the gas-phase protolysis Sc(acac)3 + HCl → Sc(acac)2Cl + Hacac, Hacac: acetylacetone (enol), acac: acetylacetonate | transition-state theory with Eckart tunneling on ωB97M-V//ωB97X-D3(BJ) (remark: this method missed its lab check on rates) | log10 of the rate constant in cm³ molecule⁻¹ s⁻¹ (100 °C, high-pressure limit): -15.2 | log10 of the rate constant in cm³ molecule⁻¹ s⁻¹ (200 °C, high-pressure limit): -15.0 | log10 of the rate constant in cm³ molecule⁻¹ s⁻¹ (300 °C, high-pressure limit): -14.9 | log10 of the rate constant in cm³ molecule⁻¹ s⁻¹ (400 °C, high-pressure limit): -14.7
gas-phase formation of InH3 and SiH3Cl from InH2Cl and SiH4 via ligand exchange | transition-state theory with Eckart tunneling on PW6B95-D3(BJ)//ωB97X-D3(BJ) (remark: not checked against measurements) | log10 of the rate constant in cm³ molecule⁻¹ s⁻¹ (100 °C, high-pressure limit): -23.4 | log10 of the rate constant in cm³ molecule⁻¹ s⁻¹ (200 °C, high-pressure limit): -21.1 | log10 of the rate constant in cm³ molecule⁻¹ s⁻¹ (300 °C, high-pressure limit): -19.6 | log10 of the rate constant in cm³ molecule⁻¹ s⁻¹ (400 °C, high-pressure limit): -18.5
the gas-phase ligand exchange MoF5 + SiH2Cl2 → MoHF4 + SiHCl2F | transition-state theory with Eckart tunneling on PBE0-D3(BJ)//ωB97X-D3(BJ) (ωB97X-V for some structures) (remark: not checked against measurements) | log10 of the rate constant in cm³ molecule⁻¹ s⁻¹ (100 °C, high-pressure limit): -20.5 | log10 of the rate constant in cm³ molecule⁻¹ s⁻¹ (200 °C, high-pressure limit): -19.4 | log10 of the rate constant in cm³ molecule⁻¹ s⁻¹ (300 °C, high-pressure limit): -18.7 | log10 of the rate constant in cm³ molecule⁻¹ s⁻¹ (400 °C, high-pressure limit): -18.1
protolytic elimination of HCl from MoO2Cl2 + PH3 to form MoO2(PH2)Cl in the gas phase | transition-state theory with Eckart tunneling on CCSD(T)//ωB97X-D3(BJ) (remark: the same calculation in ωB97M-V missed its lab check on rates; its basis overbinds saddles with such heavy atoms, so the barrier is probably too low) | log10 of the rate constant in cm³ molecule⁻¹ s⁻¹ (100 °C, high-pressure limit): -30.2 | log10 of the rate constant in cm³ molecule⁻¹ s⁻¹ (200 °C, high-pressure limit): -26.6 | log10 of the rate constant in cm³ molecule⁻¹ s⁻¹ (300 °C, high-pressure limit): -24.2 | log10 of the rate constant in cm³ molecule⁻¹ s⁻¹ (400 °C, high-pressure limit): -22.5
gas-phase reaction Mo(cyclo[CH2CHCHCHCHCHCH])(CO)2 + Si(OH)(OSiH3)3 → MoH(OSi(OSiH3)3)(cyclo[CH2CHCHCHCHCHCH])(CO)2, second reactant: a molecular model of a lone silanol; surface modeled: silica | transition-state theory with Eckart tunneling on r²SCAN-D4//ωB97X-D3(BJ) (remark: not checked against measurements; overstated, as the saddle lies below the reactants) | log10 of the rate constant in cm³ molecule⁻¹ s⁻¹ (100 °C, high-pressure limit): -13.5 | log10 of the rate constant in cm³ molecule⁻¹ s⁻¹ (200 °C, high-pressure limit): -14.2 | log10 of the rate constant in cm³ molecule⁻¹ s⁻¹ (300 °C, high-pressure limit): -14.7 | log10 of the rate constant in cm³ molecule⁻¹ s⁻¹ (400 °C, high-pressure limit): -15.0
Pt(CH3)2(CO) + HBr → PtH(CH3)2Br(CO) (gas phase, oxidative addition) | transition-state theory with Eckart tunneling on r²SCAN-D4//ωB97X-D3(BJ) (remark: the same calculation in ωB97M-V missed its lab check on rates; part of the path wasn't followed, so the barrier may be higher; overstated, as the saddle lies below the reactants; may be far slower at low pressure) | log10 of the rate constant in cm³ molecule⁻¹ s⁻¹ (100 °C, high-pressure limit): -9.6 | log10 of the rate constant in cm³ molecule⁻¹ s⁻¹ (200 °C, high-pressure limit): -9.5 | log10 of the rate constant in cm³ molecule⁻¹ s⁻¹ (300 °C, high-pressure limit): -9.7 | log10 of the rate constant in cm³ molecule⁻¹ s⁻¹ (400 °C, high-pressure limit): -9.9
silyl-transfer reaction RuF5 + SiHCl3 → Ru(SiCl3)F4 + HF in the gas phase | transition-state theory with Eckart tunneling on PBE0-D3(BJ)//ωB97X-D3(BJ) (remark: not checked against measurements; a far lower saddle may exist) | log10 of the rate constant in cm³ molecule⁻¹ s⁻¹ (100 °C, high-pressure limit): -22.6 | log10 of the rate constant in cm³ molecule⁻¹ s⁻¹ (200 °C, high-pressure limit): -21.1 | log10 of the rate constant in cm³ molecule⁻¹ s⁻¹ (300 °C, high-pressure limit): -20.0 | log10 of the rate constant in cm³ molecule⁻¹ s⁻¹ (400 °C, high-pressure limit): -19.2
gas-phase ligand substitution of VCl4 with SiH3N(CH3)2, giving V(N(CH3)2)Cl3 and releasing SiH3Cl | transition-state theory with Eckart tunneling on PBE0-D3(BJ)//ωB97X-D3(BJ) (remark: not checked against measurements) | log10 of the rate constant in cm³ molecule⁻¹ s⁻¹ (100 °C, high-pressure limit): -18.9 | log10 of the rate constant in cm³ molecule⁻¹ s⁻¹ (200 °C, high-pressure limit): -18.2 | log10 of the rate constant in cm³ molecule⁻¹ s⁻¹ (300 °C, high-pressure limit): -17.7 | log10 of the rate constant in cm³ molecule⁻¹ s⁻¹ (400 °C, high-pressure limit): -17.4
insertion reaction RhH(CO)4 + SiF2 → Rh(SiHF2)(CO)4 in the gas phase | transition-state theory with Eckart tunneling on ωB97M-V//ωB97X-D3(BJ) (remark: this method missed its lab check on rates; may be far slower at low pressure) | log10 of the rate constant in cm³ molecule⁻¹ s⁻¹ (100 °C, high-pressure limit): -29.4 | log10 of the rate constant in cm³ molecule⁻¹ s⁻¹ (200 °C, high-pressure limit): -26.3 | log10 of the rate constant in cm³ molecule⁻¹ s⁻¹ (300 °C, high-pressure limit): -24.2 | log10 of the rate constant in cm³ molecule⁻¹ s⁻¹ (400 °C, high-pressure limit): -22.8
gas-phase reaction of Si(CH3)3(N(CH3)2) and GeH4 yielding SiH(CH3)3 and GeH3N(CH3)2 | transition-state theory with Eckart tunneling on PBE0-D3(BJ)//ωB97X-D3(BJ) (remark: not checked against measurements) | log10 of the rate constant in cm³ molecule⁻¹ s⁻¹ (100 °C, high-pressure limit): -37.6 | log10 of the rate constant in cm³ molecule⁻¹ s⁻¹ (200 °C, high-pressure limit): -32.7 | log10 of the rate constant in cm³ molecule⁻¹ s⁻¹ (300 °C, high-pressure limit): -29.6 | log10 of the rate constant in cm³ molecule⁻¹ s⁻¹ (400 °C, high-pressure limit): -27.3
gas-phase reaction between VCl4 and atomic H yielding VCl3 and HCl by abstraction | transition-state theory with Eckart tunneling on CCSD(T)//ωB97X-D3(BJ) (remark: not checked against measurements; its basis overbinds saddles with such heavy atoms, so the barrier is probably too low) | log10 of the rate constant in cm³ molecule⁻¹ s⁻¹ (100 °C, high-pressure limit): -11.8 | log10 of the rate constant in cm³ molecule⁻¹ s⁻¹ (200 °C, high-pressure limit): -11.3 | log10 of the rate constant in cm³ molecule⁻¹ s⁻¹ (300 °C, high-pressure limit): -11.0 | log10 of the rate constant in cm³ molecule⁻¹ s⁻¹ (400 °C, high-pressure limit): -10.7
gas-phase abstraction pathway from SiH2I2 + SiCl3 to SiH2I + SiCl3I | transition-state theory with Eckart tunneling on PW6B95-D3(BJ)//ωB97X-D3(BJ) | log10 of the rate constant in cm³ molecule⁻¹ s⁻¹ (100 °C, high-pressure limit): -15.1 | log10 of the rate constant in cm³ molecule⁻¹ s⁻¹ (200 °C, high-pressure limit): -14.9 | log10 of the rate constant in cm³ molecule⁻¹ s⁻¹ (300 °C, high-pressure limit): -14.8 | log10 of the rate constant in cm³ molecule⁻¹ s⁻¹ (400 °C, high-pressure limit): -14.7
gas-phase reaction Al(CH3CH(CH3)O)(CH3)2 + F → Al(CH3C(CH3)O)(CH3)2 + HF, an abstraction | transition-state theory with Eckart tunneling on r²SCAN-D4//ωB97X-D3(BJ) (remark: in ωB97M-V at 300 °C it's limited by collisions, so only an upper bound; overstated, as the saddle lies below the reactants; the pair may be trapped as a complex) | log10 of the rate constant in cm³ molecule⁻¹ s⁻¹ (100 °C, high-pressure limit): -9.3 | log10 of the rate constant in cm³ molecule⁻¹ s⁻¹ (200 °C, high-pressure limit): -9.2 | log10 of the rate constant in cm³ molecule⁻¹ s⁻¹ (300 °C, high-pressure limit): -9.2 | log10 of the rate constant in cm³ molecule⁻¹ s⁻¹ (400 °C, high-pressure limit): -9.1
the gas-phase addition OsO4 + GeH4 → OsO2(GeH3O)(OH) | transition-state theory with Eckart tunneling on PBE0-D3(BJ)//ωB97X-D3(BJ) (remark: not checked against measurements; may be far slower at low pressure) | log10 of the rate constant in cm³ molecule⁻¹ s⁻¹ (100 °C, high-pressure limit): -19.8 | log10 of the rate constant in cm³ molecule⁻¹ s⁻¹ (200 °C, high-pressure limit): -18.3 | log10 of the rate constant in cm³ molecule⁻¹ s⁻¹ (300 °C, high-pressure limit): -17.2 | log10 of the rate constant in cm³ molecule⁻¹ s⁻¹ (400 °C, high-pressure limit): -16.4
gas-phase ligand exchange Al(CH3CH(CH3)O)(CH3)2 + GeH4 → AlH(CH3CH(CH3)O)(CH3) + GeH3CH3 | transition-state theory with Eckart tunneling on PW6B95-D3(BJ)//ωB97X-D3(BJ) (remark: not checked against measurements) | log10 of the rate constant in cm³ molecule⁻¹ s⁻¹ (100 °C, high-pressure limit): -32.2 | log10 of the rate constant in cm³ molecule⁻¹ s⁻¹ (200 °C, high-pressure limit): -28.5 | log10 of the rate constant in cm³ molecule⁻¹ s⁻¹ (300 °C, high-pressure limit): -26.1 | log10 of the rate constant in cm³ molecule⁻¹ s⁻¹ (400 °C, high-pressure limit): -24.3
gas-phase protolysis Rh(EtCp)(cod) + N2H4 → Rh(NH2NH)(cod) + EtCpH, EtCpH: 1-ethylcyclopentadiene, cod: 1,5-cyclooctadiene | transition-state theory with Eckart tunneling on ωB97M-V//ωB97X-D3(BJ) (remark: this method missed its lab check on rates) | log10 of the rate constant in cm³ molecule⁻¹ s⁻¹ (100 °C, high-pressure limit): -34.2 | log10 of the rate constant in cm³ molecule⁻¹ s⁻¹ (200 °C, high-pressure limit): -30.1 | log10 of the rate constant in cm³ molecule⁻¹ s⁻¹ (300 °C, high-pressure limit): -27.4 | log10 of the rate constant in cm³ molecule⁻¹ s⁻¹ (400 °C, high-pressure limit): -25.4
protolytic elimination of H2 from SiHF2N(CH3)2 + HF to form SiF3N(CH3)2 in the gas phase | transition-state theory with Eckart tunneling on PBE0-D3(BJ)//ωB97X-D3(BJ) (remark: the same calculation in ωB97M-V missed its lab check on rates) | log10 of the rate constant in cm³ molecule⁻¹ s⁻¹ (100 °C, high-pressure limit): -27.8 | log10 of the rate constant in cm³ molecule⁻¹ s⁻¹ (200 °C, high-pressure limit): -24.8 | log10 of the rate constant in cm³ molecule⁻¹ s⁻¹ (300 °C, high-pressure limit): -22.9 | log10 of the rate constant in cm³ molecule⁻¹ s⁻¹ (400 °C, high-pressure limit): -21.4
vapor-phase protonolysis of Sb(N(CH3)2)3 with N2H4, yielding Sb(N(CH3)2)2(NH2NH) + HN(CH3)2 | transition-state theory with Eckart tunneling on PBE0-D3(BJ)//ωB97X-D3(BJ) (remark: the same calculation in ωB97M-V missed its lab check on rates; part of the path wasn't followed, so the barrier may be higher) | log10 of the rate constant in cm³ molecule⁻¹ s⁻¹ (100 °C, high-pressure limit): -22.6 | log10 of the rate constant in cm³ molecule⁻¹ s⁻¹ (200 °C, high-pressure limit): -21.0 | log10 of the rate constant in cm³ molecule⁻¹ s⁻¹ (300 °C, high-pressure limit): -19.9 | log10 of the rate constant in cm³ molecule⁻¹ s⁻¹ (400 °C, high-pressure limit): -19.1
the gas-phase ligand exchange WO2Cl2 + GeH4 → WH(O)2Cl + GeH3Cl | transition-state theory with Eckart tunneling on PBE0-D3(BJ)//ωB97X-D3(BJ) (remark: not checked against measurements) | log10 of the rate constant in cm³ molecule⁻¹ s⁻¹ (100 °C, high-pressure limit): -29.3 | log10 of the rate constant in cm³ molecule⁻¹ s⁻¹ (200 °C, high-pressure limit): -25.9 | log10 of the rate constant in cm³ molecule⁻¹ s⁻¹ (300 °C, high-pressure limit): -23.7 | log10 of the rate constant in cm³ molecule⁻¹ s⁻¹ (400 °C, high-pressure limit): -22.1
the gas-phase ligand exchange SiH3I + AlH3 → SiH4 + AlH2I | transition-state theory with Eckart tunneling on PBE0-D3(BJ)//ωB97X-D3(BJ) (remark: not checked against measurements) | log10 of the rate constant in cm³ molecule⁻¹ s⁻¹ (100 °C, high-pressure limit): -12.1 | log10 of the rate constant in cm³ molecule⁻¹ s⁻¹ (200 °C, high-pressure limit): -12.2 | log10 of the rate constant in cm³ molecule⁻¹ s⁻¹ (300 °C, high-pressure limit): -12.2 | log10 of the rate constant in cm³ molecule⁻¹ s⁻¹ (400 °C, high-pressure limit): -12.2
gas-phase protolysis TaHCp2Cl2 + HCl → TaCp2Cl3 + H2 | transition-state theory with Eckart tunneling on ωB97M-V//ωB97X-D3(BJ) (remark: this method missed its lab check on rates) | log10 of the rate constant in cm³ molecule⁻¹ s⁻¹ (100 °C, high-pressure limit): -28.4 | log10 of the rate constant in cm³ molecule⁻¹ s⁻¹ (200 °C, high-pressure limit): -25.3 | log10 of the rate constant in cm³ molecule⁻¹ s⁻¹ (300 °C, high-pressure limit): -23.3 | log10 of the rate constant in cm³ molecule⁻¹ s⁻¹ (400 °C, high-pressure limit): -21.8
gas-phase ligand exchange via proton transfer TiBr4 + CH3C(O)OH → Ti(CH3C(O)O)Br3 + HBr | transition-state theory with Eckart tunneling on PBE0-D3(BJ)//ωB97X-D3(BJ) (remark: the same calculation in ωB97M-V missed its lab check on rates) | log10 of the rate constant in cm³ molecule⁻¹ s⁻¹ (100 °C, high-pressure limit): -15.8 | log10 of the rate constant in cm³ molecule⁻¹ s⁻¹ (200 °C, high-pressure limit): -15.4 | log10 of the rate constant in cm³ molecule⁻¹ s⁻¹ (300 °C, high-pressure limit): -15.1 | log10 of the rate constant in cm³ molecule⁻¹ s⁻¹ (400 °C, high-pressure limit): -14.9
gas-phase formation of VHCl3 and SiCl(CH3)3 from VCl4 and SiH(CH3)3 via ligand exchange | transition-state theory with Eckart tunneling on ωB97M-V//ωB97X-D3(BJ) (remark: not checked against measurements) | log10 of the rate constant in cm³ molecule⁻¹ s⁻¹ (100 °C, high-pressure limit): -25.1 | log10 of the rate constant in cm³ molecule⁻¹ s⁻¹ (200 °C, high-pressure limit): -22.9 | log10 of the rate constant in cm³ molecule⁻¹ s⁻¹ (300 °C, high-pressure limit): -21.4 | log10 of the rate constant in cm³ molecule⁻¹ s⁻¹ (400 °C, high-pressure limit): -20.3
protolytic elimination of HCl from WCl5 + H2O2 to form W(OOH)Cl4 in the gas phase | transition-state theory with Eckart tunneling on PBE0-D3(BJ)//ωB97X-D3(BJ) (remark: the same calculation in ωB97M-V missed its lab check on rates; strong spin-orbit coupling is left out) | log10 of the rate constant in cm³ molecule⁻¹ s⁻¹ (100 °C, high-pressure limit): -15.3 | log10 of the rate constant in cm³ molecule⁻¹ s⁻¹ (200 °C, high-pressure limit): -15.0 | log10 of the rate constant in cm³ molecule⁻¹ s⁻¹ (300 °C, high-pressure limit): -14.8 | log10 of the rate constant in cm³ molecule⁻¹ s⁻¹ (400 °C, high-pressure limit): -14.6
ligand-exchange reaction Si(CH3)3(N(CH3)2) + SiCl(CH3)3 → SiCl(CH3)2(N(CH3)2) + Si(CH3)4 in the gas phase | transition-state theory with Eckart tunneling on r²SCAN-D4//ωB97X-D3(BJ) (remark: not checked against measurements) | log10 of the rate constant in cm³ molecule⁻¹ s⁻¹ (100 °C, high-pressure limit): -45.4 | log10 of the rate constant in cm³ molecule⁻¹ s⁻¹ (200 °C, high-pressure limit): -39.1 | log10 of the rate constant in cm³ molecule⁻¹ s⁻¹ (300 °C, high-pressure limit): -35.0 | log10 of the rate constant in cm³ molecule⁻¹ s⁻¹ (400 °C, high-pressure limit): -32.2
gas-phase formation of SiHF3 and SiHCl2F from SiF4 and SiH2Cl2 via ligand exchange | transition-state theory with Eckart tunneling on PBE0-D3(BJ)//ωB97X-D3(BJ) (remark: not checked against measurements) | log10 of the rate constant in cm³ molecule⁻¹ s⁻¹ (100 °C, high-pressure limit): -37.2 | log10 of the rate constant in cm³ molecule⁻¹ s⁻¹ (200 °C, high-pressure limit): -32.3 | log10 of the rate constant in cm³ molecule⁻¹ s⁻¹ (300 °C, high-pressure limit): -29.0 | log10 of the rate constant in cm³ molecule⁻¹ s⁻¹ (400 °C, high-pressure limit): -26.8
protolytic elimination of CH4 from W(CH3)6 + HBr to form W(CH3)5Br in the gas phase | transition-state theory with Eckart tunneling on PBE0-D3(BJ)//ωB97X-D3(BJ) (remark: the same calculation in ωB97M-V missed its lab check on rates) | log10 of the rate constant in cm³ molecule⁻¹ s⁻¹ (100 °C, high-pressure limit): -18.8 | log10 of the rate constant in cm³ molecule⁻¹ s⁻¹ (200 °C, high-pressure limit): -17.8 | log10 of the rate constant in cm³ molecule⁻¹ s⁻¹ (300 °C, high-pressure limit): -17.2 | log10 of the rate constant in cm³ molecule⁻¹ s⁻¹ (400 °C, high-pressure limit): -16.7
PtCl2(CO) + H2S → PtH(SH)Cl2(CO) (gas phase, oxidative addition) | transition-state theory with Eckart tunneling on PW6B95-D3(BJ)//ωB97X-D3(BJ) (remark: the same calculation in ωB97M-V missed its lab check on rates; overstated, as the saddle lies below the reactants; may be far slower at low pressure; the pair may be trapped as a complex) | log10 of the rate constant in cm³ molecule⁻¹ s⁻¹ (100 °C, high-pressure limit): -11.7 | log10 of the rate constant in cm³ molecule⁻¹ s⁻¹ (200 °C, high-pressure limit): -12.1 | log10 of the rate constant in cm³ molecule⁻¹ s⁻¹ (300 °C, high-pressure limit): -12.3 | log10 of the rate constant in cm³ molecule⁻¹ s⁻¹ (400 °C, high-pressure limit): -12.4
gas-phase ligand exchange MoHCp(CO)3 + SiH3N(CH3)2 → Mo(N(CH3)2)Cp(CO)3 + SiH4 | transition-state theory with Eckart tunneling on ωB97M-V//ωB97X-D3(BJ) (remark: not checked against measurements; part of the path wasn't followed, so the barrier may be higher) | log10 of the rate constant in cm³ molecule⁻¹ s⁻¹ (100 °C, high-pressure limit): -51.3 | log10 of the rate constant in cm³ molecule⁻¹ s⁻¹ (200 °C, high-pressure limit): -43.9 | log10 of the rate constant in cm³ molecule⁻¹ s⁻¹ (300 °C, high-pressure limit): -39.1 | log10 of the rate constant in cm³ molecule⁻¹ s⁻¹ (400 °C, high-pressure limit): -35.6
the gas-phase ligand exchange TaH3Cp2 + Al(CH3)3 → TaH3(CH3)Cp + Al(CH3)2Cp | transition-state theory with Eckart tunneling on ωB97M-V//ωB97X-D3(BJ) (remark: not checked against measurements) | log10 of the rate constant in cm³ molecule⁻¹ s⁻¹ (100 °C, high-pressure limit): -38.6 | log10 of the rate constant in cm³ molecule⁻¹ s⁻¹ (200 °C, high-pressure limit): -33.7 | log10 of the rate constant in cm³ molecule⁻¹ s⁻¹ (300 °C, high-pressure limit): -30.5 | log10 of the rate constant in cm³ molecule⁻¹ s⁻¹ (400 °C, high-pressure limit): -28.3
protolytic elimination of C2H6 from Ga(C2H5)(CH3O)2 + CH3OH to form Ga(CH3O)3 in the gas phase | transition-state theory with Eckart tunneling on ωB97M-V//ωB97X-D3(BJ) (remark: this method missed its lab check on rates) | log10 of the rate constant in cm³ molecule⁻¹ s⁻¹ (100 °C, high-pressure limit): -23.3 | log10 of the rate constant in cm³ molecule⁻¹ s⁻¹ (200 °C, high-pressure limit): -21.6 | log10 of the rate constant in cm³ molecule⁻¹ s⁻¹ (300 °C, high-pressure limit): -20.4 | log10 of the rate constant in cm³ molecule⁻¹ s⁻¹ (400 °C, high-pressure limit): -19.5
the gas-phase protolysis Si(CH3)3(NH2) + NH3 → Si(CH3)2(NH2)2 + CH4 | transition-state theory with Eckart tunneling on PBE0-D3(BJ)//ωB97X-D3(BJ) (remark: the same calculation in ωB97M-V missed its lab check on rates) | log10 of the rate constant in cm³ molecule⁻¹ s⁻¹ (100 °C, high-pressure limit): -39.9 | log10 of the rate constant in cm³ molecule⁻¹ s⁻¹ (200 °C, high-pressure limit): -34.5 | log10 of the rate constant in cm³ molecule⁻¹ s⁻¹ (300 °C, high-pressure limit): -30.9 | log10 of the rate constant in cm³ molecule⁻¹ s⁻¹ (400 °C, high-pressure limit): -28.3